First-principles data

r2SCAN+D4 run on CaZnF₅ (C2/c) finished: electronic density of states near the Fermi level (within about 0.4 eV) = 0.547 states/eV per atom
r²SCAN run on ordered In₀.₂₅Al₀.₇₅P (R3m) finished: lattice parameter a = 3.947 Å, c = 38.74 Å